alpha-quartz GeO2 by r²SCAN (remark: doubtful: it includes the strain energy of another functional's geometry) -> structural energy difference relative to the Pbcn form 49.85 meV atom⁻¹